Simulation summary

PBE predicts that Ta3SbO10 (space group P4mm) has an average volume per atom of 18.9 Å³ per atom.